Calculated properties

Calculations on substitutional selenium on the oxygen site (Se_O) in indium gallium zinc oxide (R3m, no. 160) (ordered model, (1 Ga + 3 Zn)-coordinated O site, neutral, averaged over directions) with HSE06 (partly with r2SCAN force constants) + T-matrix and Boltzmann transport (remark: the same calculation in r2SCAN missed its lab check; the real, disordered material conducts heat much less well) yield a concentration of defects at which the phonon thermal conductivity at room temperature falls by 10% of 2.4e+19 cm⁻³ and a concentration of defects at which the phonon thermal conductivity at room temperature falls by 50% of 7.9e+20 cm⁻³.

Calculations on an erbium atom occupying a carbon lattice site in 3C-carborundum (F$\bar{4}$3m) (charge +3, Er relaxed off the site, like an interstitial beside a vacancy, no free-carrier scattering) with r2SCAN + T-matrix and Boltzmann transport (remark: this method missed its lab check on dopants that give free carriers; the defect's scattering is probably a little low; may not be converged in the phonon mesh) yield a concentration of defects at which the phonon thermal conductivity at room temperature falls by 10% of 1.4e+18 cm⁻³ and a concentration of defects at which the phonon thermal conductivity at room temperature falls by 50% of 2.1e+19 cm⁻³.

Calculations on N on O's site in α-Al2O3 (R-3c) (charge +5, N relaxed off the site, like an interstitial beside a vacancy, no free-carrier scattering, averaged over directions) with r2SCAN + T-matrix and Boltzmann transport (remark: this method missed its lab check on dopants that give free carriers; the defect's scattering is probably a little low) yield a concentration of defects at which the phonon thermal conductivity at room temperature falls by 10% of 1.5e+19 cm⁻³ and a concentration of defects at which the phonon thermal conductivity at room temperature falls by 50% of 2.3e+20 cm⁻³.

With r2SCAN + T-matrix and Boltzmann transport, we obtain for a nitrogen substitutional (N_C) in cubic diamond (carbon) (neutral, 1 unpaired electron) (remark: this method missed its lab check; leaves out scattering by the defect's spin or reorientation) a concentration of defects at which the phonon thermal conductivity at room temperature falls by 10% of 5.6e+18 cm⁻³ and a concentration of defects at which the phonon thermal conductivity at room temperature falls by 50% of 8.4e+19 cm⁻³.

Calculations on an interstitial zinc atom (Znᵢ) in diamond cubic silicon (charge +1, 1 unpaired electron, no free-carrier scattering) with PBEsol (partly with r2SCAN force constants) + T-matrix and Boltzmann transport (remark: the same calculation in r2SCAN missed its lab check on dopants that give free carriers; leaves out scattering by the defect's spin or reorientation) yield a concentration of defects at which the phonon thermal conductivity at room temperature falls by 10% of 4.2e+18 cm⁻³ and a concentration of defects at which the phonon thermal conductivity at room temperature falls by 50% of 9.7e+19 cm⁻³.

With HSE06 (partly with r2SCAN force constants) + T-matrix and Boltzmann transport, we obtain for an interstitial chlorine atom (Clᵢ) in wurtzite aluminum nitride (charge +1, no free-carrier scattering, averaged over directions) (remark: the same calculation in r2SCAN missed its lab check on dopants that give free carriers; the defect's scattering is probably a little low) a concentration of defects at which the phonon thermal conductivity at room temperature falls by 10% of 3.6e+18 cm⁻³ and a concentration of defects at which the phonon thermal conductivity at room temperature falls by 50% of 5.2e+19 cm⁻³.